Compound  Symmetry  Case  Method  Remark  Surface formation energy [J m⁻²]  lab value
AgY3Zn2  #123  (101) face, d_slab = 6.7 Å  MS-B86bl  doubtful: it includes the strain energy of another functional's geometry  1.34  -
Pt3Ni4  R3m  (11-20) surface, 4.0 Å film  r²SCAN  -  2.16  -
Ga2AlN3  C2221  (110) surface, 8.5 Å film  GGA-PBEsol  -  3.49  -
Sc4AgZn2Al  R-3m  (10-10) surface, 6.8 Å film  r²SCAN  -  1.53  -
Na3Bi  P-3c1  (10-10) surface, 13.5 Å film  DFT-LDA  doubtful: it includes the strain energy of another functional's geometry  0.43  -
RhPt8Al2  C2/m  (001) surface, 17.7 Å film  r²SCAN  -  1.88  -
CoHfInTi  #99  (110) face, d_slab = 8.4 Å  vdW-DF2  doubtful: it includes the strain energy of another functional's geometry  0.85  -
Cu2MoPt3  #123  (101) face, d_slab = 8.0 Å  optB88-vdW  doubtful: it includes the strain energy of another functional's geometry  2.30  -
ZrRuPdGa  I-4m2  (100) surface, 8.4 Å film  HSE  doubtful: it includes the strain energy of another functional's geometry  2.00  -
alumina  #15  (110) face, d_slab = 9.3 Å  DFT-LDA  doubtful: it includes the strain energy of another functional's geometry  1.48  Al2O3 (phase not stated): mean surface energy 0.905 J/m² (face)
AgCu5  Amm2  (110) surface, 6.7 Å film  GGA-PBEsol  -  1.61  -
Ra2AuO3  Immm  (100) surface, 7.7 Å film  BEEF-vdW  doubtful: it includes the strain energy of another functional's geometry  0.77  -
Cu2AlBS4  I-4  (100) surface, 5.1 Å film  PET-MAD-S 1.6 (machine-learned potential)  doubtful: the cells may differ in a second way, such as a distortion that only some of them made, so their differences needn't come from the stated change  0.93  -
CdHg4S6Zn  #8  (010) face, d_slab = 12.2 Å  PET-OMat-S (machine-learned potential)  -  0.18  -
Cd5SSeTe3  #160  (11-20) face, d_slab = 4.4 Å  PET-OMat-S (machine-learned potential)  -  0.15  -
LaPdGeP  P4/nmm  (100) surface, 6.2 Å film  HSE12s  doubtful: it includes the strain energy of another functional's geometry  1.22  -
InAlSb2  P-4m2  (100) surface, 11.2 Å film  HSE  -  0.51  -
MnV10  #12  (001) face, d_slab = 4.9 Å  r2SCAN+rVV10  doubtful  2.87  -
CdInAsS  R3m  (11-20) surface, 6.3 Å film  DFT-LDA  doubtful: it includes the strain energy of another functional's geometry  0.58  -
Au4In3Sb3  #156  (11-20) face, d_slab = 4.6 Å  r²SCAN  doubtful: it includes the strain energy of another functional's geometry  0.47  -
AsLa2Pd  #63  (001) face, d_slab = 4.4 Å  HSEsol  doubtful: it includes the strain energy of another functional's geometry  1.10  -
AuCsSe3U  #63  (110) face, d_slab = 12.0 Å  GGA-PBEsol  -  0.49  -
In4Ni3  #12  (110) face, d_slab = 3.9 Å  HISS  doubtful: it includes the strain energy of another functional's geometry  1.21  -
GaTeY2  #166  (11-20) face, d_slab = 10.1 Å  TM  doubtful: it includes the strain energy of another functional's geometry  1.22  -
Fe7V6  #166  (10-11) face, d_slab = 7.8 Å  r2SCAN+rVV10  doubtful: it includes the strain energy of another functional's geometry  2.77  -
Sr4Zn  #87  (101) face, d_slab = 3.7 Å  PET-MAD-S 1.6 (machine-learned potential)  -  0.50  -
Mg2SiZn  #38  (010) face, d_slab = 11.7 Å  HISS  doubtful: it includes the strain energy of another functional's geometry  0.95  -
Pd2Bi  Cmc21  (010) surface, 18.2 Å film  MS-B86bl  doubtful: it includes the strain energy of another functional's geometry  0.83  -
CuSbSe3Sn  #11  (001) face, d_slab = 8.7 Å  GGA-PBEsol  -  0.21  -
LaPdAuGe2  P4/nmm  (100) surface, 6.6 Å film  HSE  doubtful: it includes the strain energy of another functional's geometry  1.17  -
HfPt2ScSr  #119  (100) face, d_slab = 4.5 Å  r²SCAN  -  1.25  -
RhTi3Zn2  #99  (110) face, d_slab = 8.8 Å  HSE  doubtful: it includes the strain energy of another functional's geometry  1.96  -